Calculated properties

formula	symmetry	case	method	remark	result
titanium nitride	Fm-3m	pure shear stress on the (111) plane in the [1-10] direction	PBEsol	the same calculation in r2SCAN missed its lab check; in r2SCAN an instability sets in before the peak	theoretical shear strength at the first true-stress peak 36.1 GPa
titanium dioxide	P4$_2$/mnm	rutile-type structure, shear on (110) along [001], other stresses relaxed	HSE06 on r2SCAN geometries	the same calculation in r2SCAN missed its lab check; in r2SCAN an instability sets in before the peak	theoretical shear strength estimated at the r2SCAN peak-stress strain 23.7 GPa